Computed values

hexagonal gallium(III) nitride, complex formed by a beryllium interstitial and phosphorus incorporated on the nitrogen sublattice, charge +2, atom: Be with 3 N at 1.70 Å and 6 Ga at 2.27 to 2.59 Å, part of the defect
functional: r²SCAN ΔSCF
remark: such values missed their lab check, which had only other elements; functionals differ on Be's initial-state shifts
initial-state contribution to the Be 1s core-level shift relative to substitutional Be on the Ga site in charge state -1: 3.05 eV
final-state relaxation contribution to the Be 1s BE shift (reference: Be on the Ga sublattice at charge -1): -0.09 eV

4H-carborundum, complex formed by vanadium incorporated on the silicon sublattice and beryllium incorporated on the silicon sublattice, 4H polytype, charge -1, on the Si site with 4 C at 1.88 to 1.89 Å and the Si site with 4 C at 1.89 to 1.90 Å, atom: Be with 4 C at 1.86 to 2.05 Å, part of the defect
functional: r²SCAN ΔSCF
remark: such values missed their lab check, which had only other elements; functionals differ on Be's initial-state shifts
initial-state contribution to the Be 1s core-level shift relative to substitutional Be on the Si site in charge state -2: 0.74 eV
final-state relaxation contribution to the Be 1s BE shift (reference: Be on the Si sublattice at charge -2): 0.03 eV

CuAu-I ordered InGaAs2 (P-4m2), complex formed by an arsenic vacancy and beryllium incorporated on the gallium sublattice, In and Ga in alternate (001) planes (the real alloy is mostly random), charge 0, atom: Be with 3 As at 2.21 to 2.23 Å, part of the defect
functional: r²SCAN ΔSCF
remark: such values missed their lab check, which had only other elements; one k-point can split like atoms by about 0.3 eV; functionals differ on Be's initial-state shifts
initial-state contribution to the Be 1s core-level shift relative to substitutional Be on the Ga site in charge state -1: 0.39 eV
final-state relaxation contribution to the Be 1s BE shift (reference: Be on the Ga sublattice at charge -1): 0.15 eV

β-gallia, complex formed by indium incorporated on the gallium sublattice and beryllium incorporated on the gallium sublattice, charge -1, on the Ga site with 4 O at 1.84 to 1.87 Å and the Ga site with 6 O at 1.94 to 2.07 Å, atom: Be with 4 O at 1.65 to 1.80 Å, part of the defect
functional: r²SCAN ΔSCF
remark: such values missed their lab check, which had only other elements; functionals differ on Be's initial-state shifts
initial-state contribution to the Be 1s core-level shift relative to substitutional Be on the Ga site in charge state -1: -0.04 eV
final-state relaxation contribution to the Be 1s BE shift (reference: Be on the Ga sublattice at charge -1): -0.03 eV

zinc-blende gallium(III) arsenide, complex formed by sulfur incorporated on the arsenic sublattice and beryllium incorporated on the gallium sublattice, charge 0, atom: Be with 1 S at 2.29 Å and 3 As at 2.30 Å, part of the defect
functional: r²SCAN ΔSCF
remark: such values missed their lab check, which had only other elements; one k-point can split like atoms by about 0.3 eV; functionals differ on Be's initial-state shifts
initial-state contribution to the Be 1s core-level shift relative to substitutional Be on the Ga site in charge state -1: 0.68 eV
final-state relaxation contribution to the Be 1s BE shift (reference: Be on the Ga sublattice at charge -1): 0.16 eV